Computed values

rev-vdW-DF2 predicts that the band of the bend of CH bonded to two C and Hf (mixed with the C-C stretch of CH bonded to two C and Hf; the highest in wavenumber of 6 such; 2 modes per cell) at the reacting site after the step Si-H* + HfCp(NMe2)3 → Si-Hf(C5H5)(NMe2)2* + HNMe2 on Si(100)-(2×1), with one H on each dimer atom (1.2 nm² cell) (remark: not checked against measurements; the product may have lower forms) has an IR band intensity per simulation cell (electric field along the surface normal) of 5.7 km/mol.